[PBEsol+D3(BJ)] trigonal selenium (P3_221) (remark: doubtful: it relaxed to a cell whose proportions differ from the given one's by over 8%): energy difference ΔE with respect to the C2/m phase = -64.94 meV atom⁻¹